First-principles data

1. β-Si3N4(0001) slab terminated by 6.0 NH2 and 6.0 NH per square nanometer of surface, N atom (in C9H17N2Zr; bonded to 2 C and Zr; accepting an H bond from N; one of 2 alike) of the adsorbed product of the step N-H* + ZrCp(NMe2)3 → N-Zr(C5H5)(NMe2)2* + HNMe2, coverage 0.67 × 10¹⁴ cm⁻²: HSE06 ΔSCF on r2SCAN+rVV10 geometries (remark: not checked against measurements; the product may have lower forms) N 1s binding energy shift with respect to N bound to 2 C and one Zr in gas-phase CpZr(NMe2)3 -1.08 eV
2. a-SiO2 with OH coverage of 4.1 nm⁻², N atom (in a molecule with no bond to the surface; bonded to H, C and Si) of intact adsorbed SiH2(NHtBu)2, coverage 0.69 × 10¹⁴ cm⁻²: PBEsol ΔSCF on r2SCAN+rVV10 geometries (remark: not checked against measurements; one small patch, and a learned potential made the glass; the surface is metastable, as it has a lower form) core-level N 1s binding-energy shift (relative to N bonded to H, C and Si in gaseous SiH2(NHtBu)2) -0.19 eV
3. clean monoclinic ZrO2(-111) slab, N atom (in C6H18N3Zr; bonded to 2 C and Zr, and to Zr of the surface; N-C 1.46 to 1.47 Å, N-Zr 2.24 Å, N-surface Zr 2.32 Å) of reacted Zr(NMe2)4 (split into C6H18N3Zr (on O and Zr) and C2H6N (on Zr)), coverage 0.75 × 10¹⁴ cm⁻²: PBEsol ΔSCF on r2SCAN+rVV10 geometries (remark: not checked against measurements; other products may be lower) N 1s core-level shift relative to N bonded to 2 C and Zr in gas-phase Zr(NMe2)4 0.38 eV
4. alpha-GaN, As-As pair (As_N–As_N), charge 0, atom: N with 4 Ga at 1.91 to 1.95 Å, 3.4 Å from the defect: HSE06 ΔSCF on r2SCAN geometries (remark: such values missed their lab check) N 1s core-level binding energy shift from the defect-free crystal -0.12 eV
5. Si(111) with a full monolayer of H, one bound to each top Si atom, N atom (in N2, which has no bond to the surface; bonded to N; one of 2 alike) of reacted N2O (split into N2 (with no bond to the surface) and O (on Si)), coverage 0.87 × 10¹⁴ cm⁻²: r2SCAN ΔSCF on r2SCAN+rVV10 geometries (remark: not checked against measurements; other products may be lower; less sure, as electrons probably drifted into a level that the hole pulls down; a charge-transfer final state, so the main line may lie higher) ΔEB(N 1s) relative to N-bound N in N2O gas -2.34 eV, core-hole relaxation part of ΔEB(N 1s) w.r.t. N bound to a neighbouring N in gas-phase N2O -2.38 eV
6. amorphous Al2O3 with 7.2 OH per nm², N atom (bonded to 2 C and Si, and to Al of the surface) of intact adsorbed SiMe2(NMe2)2, coverage 0.90 per nm²: HSE06 ΔSCF on r2SCAN+rVV10 geometries (remark: not checked against measurements; one small patch, and a learned potential made the glass; the surface is metastable, as it has a lower form) N 1s core-level shift with respect to N bound to 2 C and Si in gaseous bis(dimethylamino)dimethylsilane 1.50 eV
7. clean Ru(0001), N atom (bonded to 3 F, and to Ru of the surface) of intact adsorbed NF3, coverage 0.99 × 10¹⁴ cm⁻²: PBEsol ΔSCF on r2SCAN+rVV10 geometries (remark: not checked against measurements; at best metastable, as a reacted form is lower) N 1s CLS relative to N coordinated to 3 F in an isolated NF3 molecule, with the pre-adsorption surface work function added -4.57 eV
8. clean (100)-oriented TiN surface, N atom (bonded to 2 C and Hf) of intact adsorbed Hf(NMe2)4, coverage 0.86 × 10¹⁴ cm⁻²: r2SCAN ΔSCF on r2SCAN+rVV10 geometries (remark: not checked against measurements; the hole is probably overscreened in this small cell; a charge-transfer final state, so the main line may lie higher) vacuum-referenced N 1s binding-energy shift (work function of the adsorbate-free surface added) vs. N bonded to 2 C and Hf in gas-phase tetrakis(dimethylamino)hafnium -1.29 eV, final-state (screening) part of the N 1s shift (relative to N bonded to 2 C and Hf in gaseous Hf(NMe2)4, after adding the adsorbate-free surface's work function) -1.41 eV
9. clean (110)-oriented NiAl surface, N atom (bonded to 2 C and Si, and to Al of the surface; one of 2 alike) of intact adsorbed SiH(NMe2)3, coverage 1.08 × 10¹⁴ cm⁻²: PBEsol ΔSCF on r2SCAN+rVV10 geometries (remark: not checked against measurements; at best metastable, as a reacted form is lower; the hole is probably overscreened in this small cell) N 1s core-level shift (CLS) referenced to N with 2 C and one Si as bonded neighbors in the free SiH(NMe2)3 molecule, corrected by adding the work function of the adsorbate-free surface 0.86 eV
10. wurtzite AlN (P6_3mc), Se incorporated on the N sublattice (Se_N), charge +1, atom: N with 5 Al at 1.92 to 2.48 Å, 4.8 Å from the defect: PBEsol ΔSCF on r2SCAN geometries (remark: such values missed their lab check) N 1s core-level binding energy shift from the defect-free crystal 0.70 eV
11. hydroxylated wurtzite ZnO(0001), with 5.6 bridging OH per nm², N atom (in C6H18N3Zr; bonded to 2 C and Zr, and to Zn of the surface; one of 2 alike) of the adsorbed product of the step O-H* + Zr(NMe2)4 → O-Zr(NMe2)3* + HNMe2, coverage 0.92 per nm²: HSE06 ΔSCF on r2SCAN+rVV10 geometries (remark: not checked against measurements; the slab has an unscreened polarization field; the product may have lower forms) N 1s core-level shift relative to N bonded to 2 C and Zr in gas-phase Zr(NMe2)4 -1.98 eV
12. Ir(111) surface with a 1/4 ML (2×2) oxygen overlayer in fcc hollow sites, N atom (in C6H19N3Si; bonded to 2 C and Si) of reacted SiH(NMe2)3 (rearranged), coverage 0.98 × 10¹⁴ cm⁻²: PBEsol ΔSCF on r2SCAN+rVV10 geometries (remark: not checked against measurements; other products may be lower; the hole is probably overscreened in this small cell) N 1s core-level shift (CLS) referenced to N with 2 C and one Si as bonded neighbors in the free SiH(NMe2)3 molecule, corrected by adding the work function of the adsorbate-free surface 1.36 eV
13. bare Cu(111), N atom (bonded to 3 C, and to Cu of the surface) of intact adsorbed NMe3, coverage 1.14 per nm²: r2SCAN ΔSCF on r2SCAN+rVV10 geometries (remark: not checked against measurements) core-level N 1s binding-energy shift (relative to N bonded to 3 C in gaseous NMe3, after adding the adsorbate-free surface's work function) 0.06 eV, initial-state part of the N 1s shift (relative to N bonded to 3 C in gaseous NMe3, after adding the adsorbate-free surface's work function) 2.60 eV, final-state (screening) part of the N 1s shift (relative to N bonded to 3 C in gaseous NMe3, after adding the adsorbate-free surface's work function) -2.54 eV
14. Si2N2O (Cmc2_1), Ge incorporated on the Si sublattice (Ge_Si), charge 0, atom: N with 2 Si at 1.72 Å and 1 Ge at 1.81 Å, 1.8 Å from the defect: HSE06 ΔSCF on r2SCAN geometries (remark: such values missed their lab check) N 1s core-level binding energy shift from the defect-free crystal 0.07 eV
15. clean amorphous InGaZnO4 surface, N atom (in H8NSi3; bonded to 3 Si, and to Zn of the surface) of reacted trisilylamine (split into H8NSi3 (on O and Zn) and H (on Ga)), coverage 0.86 × 10¹⁴ cm⁻²: PBEsol ΔSCF on r2SCAN+rVV10 geometries (remark: not checked against measurements; one small patch, and a learned potential made the glass; other products may be lower) XPS chemical shift of N 1s vs. N bonded to 3 Si in SiH3(NSi2H6)(g) 0.63 eV
16. bare Rh(111), N atom (in C8H24N4Ta; bonded to 2 C and Ta, and to Rh of the surface; one of 2 alike) of reacted Ta(NMe2)5 (split into C8H24N4Ta (on Rh) and C2H6N (on Rh)), coverage 1.01 per nm²: RPBE ΔSCF on r2SCAN+rVV10 geometries (remark: not checked against measurements; other products may be lower) N 1s binding energy shift relative to the average over inequivalent N atoms bonded to 2 C and Ta in gas-phase Ta(NMe2)5, with the work function of the adsorbate-free surface added 0.57 eV